TM run on Fe3Ag5CoNi intermetallic in Pm finished: magnetic moment = 1.10 Bohr magnetons per atom
optB88-vdW run on Hf4FeCu3 intermetallic in P4/mmm finished: magnetic moment = 0.05 Bohr magnetons per atom